Relaxed structures from a DFT study of Cr on Si's site at the 90° Shockley partial in Si (Fd-3m)

They can include metastable forms and reference structures, such as a clean host or a free molecule. Learned potentials proposed many of the starting structures, and made any amorphous part.

The defect in the dipole's cell (CrSi575, charge -2, net moment 2 μB), relaxed in r2SCAN:
576
Lattice="18.8433 -18.9121 -0.0004 21.0148 18.9121 -0.0003 0 0 15.3992" pbc="T T T"
Si 16.46 -12.982 0.035
Si 23.084 -12.99 0.042
Si 18.674 -12.196 0.032
Si 25.258 -12.155 0.039
Si 11.931 -9.841 0.022
Si 18.641 -9.836 -0.001
Si 7.473 -6.648 0.04
Si 9.704 -5.776 0.04
Si 30.738 3.385 0.034
Si 30.723 5.8 0.026
Si 32.952 6.673 0.034
Si 26.259 9.048 0
Si 21.785 9.851 -0.001
Si 28.494 9.865 0.023
Si 15.159 12.176 0.033
Si 21.749 12.212 0.03
Si 17.336 13.002 0.03
Si 23.964 13.002 0.038
Si 21.002 -16.15 0.084
Si 16.559 -15.342 0.066
Si 9.693 -3.359 0.059
Si 31.829 -2.918 0.073
Si 5.061 -2.745 0.09
Si 37.96 -0.388 0.135
Si 35.365 2.768 0.072
Si 8.643 2.89 0.121
Si 4.337 3.568 0.089
Si 17.236 15.354 0.076
Si 23.865 15.362 0.073
Si 19.413 16.162 0.075
Si 4.722 -0.39 0.225
Si 2.466 0.402 0.158
Si 35.72 0.412 0.174
Si 31.534 -0.619 0.327
Si 9.094 0.609 0.498
Si 29.368 -0.433 1.203
Si 11.353 0.614 1.467
Si 15.762 -0.39 1.725
Si 13.151 -3.465 1.836
Si 26.463 -3.539 1.843
Si 15.454 -2.735 1.838
Si 22.521 -0.391 1.82
Si 18.026 0.394 1.786
Si 24.841 0.359 1.843
Si 18.296 2.745 1.835
Si 11.773 2.9 1.799
Si 20.535 3.546 1.848
Si 13.986 3.596 1.821
Si 15.297 -9.83 1.925
Si 21.951 -9.838 1.923
Si 28.517 -9.796 1.879
Si 10.814 -9.016 1.948
Si 17.528 -9.047 1.919
Si 24.148 -9.024 1.917
Si 30.716 -6.752 1.883
Si 17.564 -6.684 1.885
Si 24.177 -6.676 1.885
Si 19.798 -5.894 1.883
Si 26.383 -5.887 1.865
Si 13.086 -5.845 1.883
Si 19.918 -3.534 1.852
Si 22.159 -2.732 1.854
Si 28.641 -2.689 1.889
Si 25.034 2.718 1.861
Si 27.341 3.419 1.884
Si 27.361 5.819 1.887
Si 14.051 5.936 1.857
Si 20.638 5.906 1.878
Si 29.603 6.632 1.944
Si 16.257 6.706 1.876
Si 22.874 6.693 1.887
Si 9.686 6.799 1.872
Si 29.611 9.037 1.945
Si 16.276 9.051 1.91
Si 22.901 9.058 1.917
Si 11.893 9.836 1.88
Si 25.133 9.845 1.926
Si 18.473 9.856 1.917
Si 17.688 -16.139 2.003
Si 19.887 -15.347 2.002
Si 13.098 -13.008 1.962
Si 19.786 -12.99 1.964
Si 15.321 -12.201 1.954
Si 21.985 -12.194 1.961
Si 10.826 -6.611 1.953
Si 32.904 -5.964 1.964
Si 6.315 -5.88 1.971
Si 32.839 -3.633 2.033
Si 6.242 -3.508 2.004
Si 34.978 -2.755 2.006
Si 8.462 -2.64 2.018
Si 31.967 2.667 1.984
Si 5.434 2.766 2.023
Si 34.18 3.532 1.983
Si 7.565 3.657 2.034
Si 7.507 5.989 1.97
Si 18.433 12.211 1.953
Si 25.105 12.218 1.956
Si 20.632 13.006 1.959
Si 20.525 15.363 1.997
Si 22.723 16.154 2.004
Si 1.393 -0.397 2.079
Si 34.675 -0.398 2.118
Si 38.999 0.41 2.074
Si 32.427 0.332 2.244
Si 5.793 0.417 2.172
Si 8.075 -0.303 2.361
Cr 28.541 -0.001 3.351
Si 12.388 -0.296 3.454
Si 14.681 0.404 3.627
Si 19.108 -0.398 3.711
Si 21.369 0.401 3.713
Si 15 2.75 3.738
Si 10.772 3.753 3.748
Si 18.635 -9.842 3.848
Si 25.222 -9.825 3.846
Si 20.85 -9.052 3.844
Si 14.171 -9.037 3.846
Si 27.417 -9.045 3.805
Si 14.2 -6.658 3.812
Si 20.883 -6.694 3.811
Si 27.413 -6.724 3.793
Si 29.615 -6 3.795
Si 16.455 -5.894 3.805
Si 23.096 -5.894 3.808
Si 29.609 -3.681 3.793
Si 16.558 -3.531 3.768
Si 23.209 -3.543 3.783
Si 18.821 -2.747 3.769
Si 25.424 -2.748 3.774
Si 12.029 -2.639 3.753
Si 26.006 -0.455 3.768
Si 28.491 2.478 3.756
Si 21.63 2.754 3.767
Si 17.224 3.539 3.761
Si 23.898 3.53 3.77
Si 17.326 5.897 3.795
Si 23.985 5.896 3.804
Si 10.778 6.058 3.785
Si 12.995 6.746 3.784
Si 19.542 6.698 3.804
Si 26.242 6.66 3.805
Si 26.26 9.046 3.843
Si 12.993 9.069 3.8
Si 19.57 9.058 3.836
Si 15.191 9.843 3.838
Si 21.786 9.85 3.844
Si 21.001 -16.152 3.934
Si 16.543 -15.349 3.92
Si 16.451 -12.989 3.886
Si 23.081 -12.994 3.891
Si 18.666 -12.203 3.883
Si 25.255 -12.16 3.888
Si 11.934 -9.837 3.871
Si 7.474 -6.651 3.89
Si 9.705 -5.777 3.889
Si 9.695 -3.36 3.909
Si 31.716 -2.776 3.92
Si 5.061 -2.746 3.94
Si 35.344 2.76 3.927
Si 30.727 3.405 3.875
Si 4.336 3.566 3.939
Si 30.735 5.808 3.871
Si 32.955 6.68 3.881
Si 28.496 9.86 3.87
Si 15.154 12.178 3.879
Si 21.749 12.211 3.877
Si 17.329 13.007 3.881
Si 23.965 13 3.885
Si 17.227 15.36 3.924
Si 23.865 15.361 3.922
Si 19.406 16.164 3.929
Si 31.043 -0.491 4.008
Si 37.924 -0.391 4.01
Si 2.466 0.401 4.01
Si 8.644 2.89 3.971
Si 4.723 -0.391 4.076
Si 35.665 0.401 4.06
Si 9.098 0.609 4.348
Si 11.358 0.615 5.314
Si 28.501 -0.628 5.524
Si 15.76 -0.389 5.573
Si 22.431 -0.389 5.637
Si 18.023 0.394 5.629
Si 24.698 0.373 5.571
Si 11.774 2.901 5.648
Si 27.315 3.436 5.626
Si 28.515 -9.799 5.726
Si 30.718 -6.773 5.713
Si 17.557 -6.69 5.735
Si 24.142 -6.717 5.74
Si 26.346 -5.966 5.729
Si 19.79 -5.901 5.732
Si 13.085 -5.846 5.733
Si 26.387 -3.641 5.705
Si 13.151 -3.465 5.686
Si 19.901 -3.54 5.7
Si 15.453 -2.735 5.687
Si 22.136 -2.738 5.696
Si 18.294 2.744 5.682
Si 25.004 2.724 5.685
Si 20.532 3.546 5.691
Si 13.988 3.596 5.669
Si 27.35 5.828 5.719
Si 14.051 5.936 5.704
Si 20.637 5.906 5.724
Si 16.258 6.705 5.724
Si 22.872 6.695 5.729
Si 9.685 6.796 5.721
Si 11.895 9.82 5.722
Si 13.081 -13.019 5.812
Si 19.779 -12.998 5.813
Si 15.309 -12.211 5.805
Si 21.977 -12.207 5.811
Si 21.936 -9.855 5.774
Si 15.289 -9.838 5.775
Si 17.521 -9.054 5.769
Si 24.131 -9.055 5.77
Si 10.812 -9.019 5.797
Si 10.826 -6.613 5.803
Si 6.316 -5.881 5.818
Si 32.886 -5.94 5.789
Si 32.807 -3.597 5.824
Si 28.595 -2.945 5.753
Si 34.952 -2.749 5.846
Si 31.925 2.661 5.825
Si 34.155 3.517 5.84
Si 7.506 5.987 5.819
Si 29.599 6.626 5.786
Si 29.609 9.032 5.796
Si 16.276 9.05 5.756
Si 22.9 9.059 5.763
Si 25.132 9.846 5.769
Si 18.473 9.856 5.764
Si 18.432 12.211 5.798
Si 25.105 12.218 5.803
Si 20.631 13.004 5.806
Si 20.524 15.36 5.843
Si 17.684 -16.144 5.85
Si 19.882 -15.353 5.851
Si 6.244 -3.508 5.852
Si 8.464 -2.641 5.867
Si 1.394 -0.4 5.929
Si 34.473 -0.417 5.943
Si 39 0.407 5.922
Si 5.435 2.765 5.873
Si 7.566 3.655 5.884
Si 22.722 16.152 5.852
Si 32.113 0.28 5.991
Si 5.796 0.416 6.021
Si 8.078 -0.303 6.21
Si 12.388 -0.295 7.304
Si 14.681 0.406 7.477
Si 27.835 0.353 7.499
Si 16.552 -3.534 7.619
Si 23.176 -3.545 7.633
Si 25.391 -2.764 7.62
Si 18.814 -2.749 7.621
Si 12.03 -2.638 7.603
Si 19.091 -0.397 7.564
Si 25.602 -0.408 7.563
Si 21.345 0.406 7.565
Si 28.355 2.679 7.612
Si 14.999 2.753 7.588
Si 21.619 2.758 7.615
Si 17.223 3.538 7.609
Si 23.884 3.538 7.606
Si 10.774 3.752 7.597
Si 17.326 5.895 7.643
Si 23.979 5.903 7.65
Si 10.78 6.058 7.635
Si 12.997 6.743 7.634
Si 26.234 6.668 7.645
Si 12.995 9.065 7.649
Si 16.447 -12.993 7.734
Si 23.079 -12.998 7.741
Si 18.663 -12.207 7.732
Si 25.254 -12.168 7.74
Si 11.924 -9.847 7.722
Si 18.63 -9.846 7.699
Si 25.22 -9.836 7.699
Si 20.845 -9.056 7.695
Si 27.418 -9.066 7.661
Si 14.164 -9.046 7.696
Si 27.416 -6.751 7.653
Si 14.195 -6.663 7.662
Si 20.872 -6.698 7.664
Si 7.474 -6.649 7.739
Si 29.637 -6.081 7.651
Si 16.45 -5.898 7.655
Si 23.083 -5.9 7.66
Si 9.705 -5.777 7.739
Si 29.641 -3.784 7.66
Si 30.709 3.37 7.736
Si 30.707 5.791 7.727
Si 19.541 6.698 7.652
Si 32.94 6.663 7.733
Si 19.57 9.057 7.683
Si 26.257 9.053 7.689
Si 15.189 9.85 7.678
Si 21.785 9.849 7.691
Si 28.494 9.863 7.719
Si 15.147 12.189 7.707
Si 21.75 12.21 7.724
Si 17.326 13.009 7.724
Si 23.965 13 7.732
Si 21.001 -16.155 7.782
Si 16.539 -15.354 7.766
Si 9.696 -3.36 7.759
Si 31.755 -2.876 7.796
Si 5.063 -2.747 7.788
Si 37.881 -0.395 7.824
Si 35.594 0.388 7.848
Si 35.339 2.756 7.768
Si 8.645 2.889 7.821
Si 4.336 3.563 7.788
Si 17.22 15.363 7.762
Si 23.867 15.36 7.768
Si 19.399 16.163 7.768
Si 4.727 -0.392 7.923
Si 2.473 0.399 7.854
Si 31.258 -0.594 8.106
Si 9.1 0.609 8.199
Si 29.048 -0.64 9.16
Si 11.36 0.615 9.167
Si 15.757 -0.389 9.426
Si 26.417 -3.6 9.543
Si 13.15 -3.465 9.536
Si 28.629 -2.914 9.54
Si 15.451 -2.735 9.539
Si 22.363 -0.386 9.516
Si 18.018 0.395 9.488
Si 24.596 0.416 9.499
Si 18.291 2.746 9.534
Si 24.96 2.759 9.548
Si 11.775 2.901 9.499
Si 20.528 3.549 9.544
Si 27.259 3.511 9.543
Si 13.988 3.598 9.522
Si 15.289 -9.837 9.625
Si 21.941 -9.849 9.624
Si 28.519 -9.809 9.583
Si 17.521 -9.054 9.619
Si 10.812 -9.017 9.648
Si 24.138 -9.045 9.619
Si 30.735 -6.801 9.582
Si 17.553 -6.69 9.587
Si 24.156 -6.702 9.587
Si 32.909 -5.978 9.65
Si 19.785 -5.902 9.585
Si 26.362 -5.937 9.57
Si 13.084 -5.846 9.583
Si 19.89 -3.542 9.555
Si 22.122 -2.739 9.555
Si 14.051 5.939 9.559
Si 20.634 5.908 9.575
Si 27.329 5.884 9.585
Si 29.593 6.636 9.644
Si 16.259 6.705 9.57
Si 22.869 6.697 9.58
Si 9.687 6.788 9.574
Si 29.608 9.041 9.647
Si 16.276 9.05 9.597
Si 22.898 9.062 9.613
Si 11.903 9.799 9.583
Si 25.129 9.85 9.618
Si 18.474 9.854 9.612
Si 18.432 12.209 9.642
Si 17.685 -16.143 9.694
Si 19.884 -15.352 9.698
Si 13.086 -13.014 9.662
Si 19.781 -12.996 9.662
Si 15.313 -12.208 9.654
Si 21.98 -12.203 9.66
Si 10.825 -6.611 9.653
Si 6.315 -5.88 9.668
Si 32.848 -3.645 9.702
Si 6.243 -3.508 9.702
Si 34.978 -2.757 9.704
Si 8.463 -2.641 9.717
Si 38.986 0.405 9.738
Si 31.948 2.665 9.688
Si 5.435 2.763 9.723
Si 34.172 3.525 9.686
Si 7.566 3.653 9.734
Si 7.507 5.983 9.67
Si 25.104 12.221 9.652
Si 20.631 13.002 9.653
Si 20.525 15.36 9.685
Si 22.722 16.151 9.697
Si 1.385 -0.402 9.759
Si 34.591 -0.41 9.834
Si 5.797 0.415 9.87
Si 32.304 0.316 9.969
Si 8.078 -0.303 10.06
Si 28.043 0.327 11.11
Si 12.39 -0.295 11.158
Si 25.753 -0.393 11.344
Si 14.684 0.405 11.334
Si 19.078 -0.396 11.431
Si 21.322 0.413 11.448
Si 28.397 2.668 11.439
Si 15.001 2.752 11.441
Si 10.773 3.75 11.45
Si 18.637 -9.839 11.548
Si 25.223 -9.83 11.547
Si 27.42 -9.054 11.508
Si 14.167 -9.042 11.546
Si 20.852 -9.048 11.544
Si 14.196 -6.661 11.513
Si 20.883 -6.689 11.512
Si 27.422 -6.735 11.497
Si 29.639 -6.055 11.494
Si 16.45 -5.896 11.507
Si 23.097 -5.887 11.507
Si 29.648 -3.752 11.48
Si 16.55 -3.533 11.472
Si 23.201 -3.53 11.477
Si 18.811 -2.748 11.478
Si 25.423 -2.738 11.457
Si 12.03 -2.637 11.454
Si 21.608 2.764 11.474
Si 17.225 3.541 11.464
Si 23.869 3.554 11.48
Si 17.326 5.899 11.495
Si 23.97 5.917 11.509
Si 10.78 6.055 11.489
Si 12.996 6.745 11.493
Si 19.543 6.697 11.506
Si 26.22 6.696 11.513
Si 12.996 9.067 11.517
Si 19.569 9.057 11.535
Si 26.251 9.071 11.546
Si 15.198 9.829 11.531
Si 21.786 9.847 11.545
Si 21.001 -16.153 11.63
Si 16.554 -15.345 11.615
Si 16.455 -12.985 11.583
Si 23.081 -12.995 11.591
Si 18.671 -12.199 11.582
Si 25.255 -12.163 11.589
Si 11.928 -9.841 11.572
Si 7.473 -6.646 11.59
Si 9.705 -5.775 11.589
Si 9.695 -3.359 11.609
Si 31.78 -2.892 11.645
Si 5.06 -2.747 11.637
Si 35.358 2.765 11.619
Si 30.73 3.39 11.585
Si 4.336 3.564 11.637
Si 30.717 5.805 11.578
Si 32.949 6.672 11.583
Si 28.493 9.867 11.572
Si 15.168 12.16 11.564
Si 21.748 12.209 11.575
Si 17.339 13 11.576
Si 23.964 12.998 11.583
Si 17.243 15.352 11.615
Si 23.864 15.359 11.618
Si 19.418 16.161 11.62
Si 37.949 -0.391 11.68
Si 2.463 0.399 11.693
Si 35.703 0.408 11.715
Si 8.644 2.889 11.672
Si 4.72 -0.392 11.767
Si 31.333 -0.606 11.979
Si 9.097 0.608 12.05
Si 29.079 -0.602 12.923
Si 11.355 0.613 13.017
Si 15.76 -0.389 13.285
Si 22.441 -0.382 13.348
Si 24.71 0.405 13.313
Si 28.518 -9.798 13.432
Si 30.721 -6.753 13.447
Si 17.561 -6.685 13.436
Si 24.168 -6.689 13.434
Si 19.795 -5.895 13.433
Si 26.374 -5.916 13.416
Si 13.085 -5.845 13.434
Si 26.446 -3.576 13.384
Si 13.15 -3.464 13.388
Si 19.907 -3.535 13.403
Si 28.659 -2.869 13.374
Si 15.452 -2.734 13.392
Si 22.145 -2.731 13.4
Si 18.023 0.396 13.356
Si 18.293 2.747 13.391
Si 24.988 2.754 13.391
Si 11.775 2.899 13.35
Si 20.532 3.547 13.409
Si 27.283 3.501 13.377
Si 13.988 3.595 13.373
Si 14.052 5.935 13.411
Si 20.635 5.908 13.432
Si 27.34 5.876 13.424
Si 16.259 6.705 13.426
Si 22.871 6.694 13.446
Si 9.686 6.797 13.424
Si 11.894 9.834 13.44
Si 17.694 -16.138 13.546
Si 19.891 -15.347 13.549
Si 13.097 -13.005 13.512
Si 19.787 -12.991 13.512
Si 15.322 -12.2 13.504
Si 21.985 -12.196 13.51
Si 15.296 -9.83 13.475
Si 21.948 -9.842 13.473
Si 10.814 -9.015 13.499
Si 17.527 -9.048 13.469
Si 24.145 -9.034 13.467
Si 10.826 -6.61 13.504
Si 32.921 -5.999 13.494
Si 6.314 -5.878 13.52
Si 32.878 -3.678 13.539
Si 34.996 -2.762 13.548
Si 31.971 2.678 13.535
Si 34.189 3.537 13.535
Si 7.507 5.988 13.52
Si 29.599 6.639 13.495
Si 29.61 9.042 13.497
Si 16.278 9.05 13.459
Si 22.899 9.06 13.471
Si 25.129 9.849 13.481
Si 18.476 9.853 13.465
Si 18.436 12.207 13.499
Si 25.102 12.221 13.508
Si 20.634 13.002 13.506
Si 20.529 15.359 13.543
Si 6.241 -3.506 13.552
Si 8.461 -2.64 13.567
Si 1.406 -0.399 13.618
Si 39.02 0.412 13.603
Si 5.433 2.766 13.572
Si 7.564 3.656 13.584
Si 22.726 16.152 13.551
Si 34.672 -0.405 13.66
Si 5.788 0.416 13.718
Si 32.422 0.342 13.774
Si 8.071 -0.303 13.909
Si 28.088 0.341 14.882
Si 12.385 -0.297 15.007
Si 25.813 -0.392 15.211
Si 14.676 0.404 15.183
Si 27.429 -6.713 15.347
Si 16.56 -3.53 15.32
Si 23.218 -3.522 15.326
Si 18.825 -2.746 15.326
Si 25.443 -2.73 15.303
Si 12.027 -2.639 15.304
Si 19.128 -0.397 15.28
Si 21.401 0.398 15.302
Si 14.999 2.75 15.291
Si 28.407 2.67 15.283
Si 21.636 2.753 15.327
Si 17.222 3.541 15.316
Si 23.905 3.522 15.344
Si 10.772 3.752 15.298
Si 17.325 5.898 15.348
Si 10.779 6.058 15.337
Si 12.995 6.748 15.338
Si 25.229 -9.818 15.397
Si 14.17 -9.04 15.396
Si 20.856 -9.043 15.393
Si 27.425 -9.036 15.358
Si 14.2 -6.659 15.362
Si 20.89 -6.684 15.361
Si 29.627 -5.968 15.362
Si 16.455 -5.894 15.356
Si 23.105 -5.879 15.355
Si 29.641 -3.636 15.373
Si 23.987 5.892 15.364
Si 19.541 6.699 15.358
Si 26.242 6.661 15.373
Si 12.994 9.072 15.36
Si 19.57 9.059 15.388
Si 15.193 9.842 15.389
